DFT results

LDA+SOC gives PrCoSi (P4/nmm) (remark: 4f moments left out) a magnetization M of 0.06 μ_B/atom.
DD-RSH-CAM predicts that orthorhombic BAlAs$_{2}$ (Pmm2, #25) (+3% biaxial strain in the (001) plane) has a computed band gap E$_{g}$ of 0.84 eV.
PET-OMAD-S (machine-learned potential) predicts that orthorhombic Sr$_{2}$ZnHg$_{3}$Al$_{4}$ (Amm2, #38) has a Hill-averaged shear modulus G$_{H}$ of 28.25 GPa, a Young's modulus (Voigt–Reuss–Hill average) of 72.87 GPa, a Γ-point frequency of the computational cell's topmost phonon branch of 267.1 cm⁻¹, a mixing energy relative to SrZn$_{2}$Al$_{2}$ and SrHg$_{2}$Al$_{2}$ in the I4/mmm structure of -4.728 meV per atom, a VRH Poisson's ratio of 0.290 and a longitudinal sound velocity v$_{l}$ (polycrystalline) of 3.659 km/s.
PBEsol predicts that tetragonal CaCdBi (I4/mmm, #139) has a bulk modulus B of 43 GPa.
r²SCAN+D3(BJ) predicts that triclinic ZrAuCl$_{6}$ (P$\bar{1}$, #2) has a ρ$_{calc}$ of 4.138 g/cm^3, an average nearest-neighbor distance of 2.422 angstrom, a lattice parameter a of 5.995 angstrom, a b lattice parameter of 6.446 angstrom, a lattice constant c of 6.616 angstrom and a mean first-shell distance at the Cl site of 2.464 angstrom.
HSE06 gives monoclinic Na$_{4}$SiCN$_{4}$ (C2/m, #12) a computed band gap E$_{g}$ of 2.21 eV.
DD-RSH-CAM predicts that orthorhombic Ge$_{2}$N$_{2}$O (Cmc2$_{1}$, #36) has a computed band gap E$_{g}$ of 5.75 eV.
HSE06+D3(BJ) predicts that rhombohedral PtSe$_{2}$ (R$\bar{3}$m, #166) (at 2 GPa) (remark: without LO-TO splitting) has a top zone-centre optical mode of 248 cm⁻¹.
vdW-DF predicts that cadmoselite (CdSe) (+1% biaxial strain in the (10-10) plane) has a strain energy E$_{s}$ of 0.973 meV per atom and an average in-plane stress (tensile positive) of 0.520 GPa.
PBEsol predicts that tetragonal SrAgSi (I$\bar{4}$m2, #119) has a resistivity–mean free path product in the basal plane of 22.96 10⁻¹⁶ Ω m², a ρλ along the c-axis of 22.23 10⁻¹⁶ Ω m², a VRH Poisson's ratio of 0.315, a longitudinal sound velocity v$_{l}$ (polycrystalline) of 4.155 km/s, a shear sound speed (polycrystalline) of 2.161 km/s and a θ$_{D}$^el of 248.7 K.
AM05 predicts that rhombohedral FrKBr$_{2}$ (R$\bar{3}$m, #166) (remark: without LO-TO splitting) has a top zone-centre optical mode of 103 cm⁻¹.
SCAN+rVV10 predicts that trigonal AgCuF$_{6}$ (P312, #149) (remark: doubtful: the run may have ended in a false, metastable or unconverged electronic or spin state) has a computed band gap E$_{g}$ of 0.00 eV.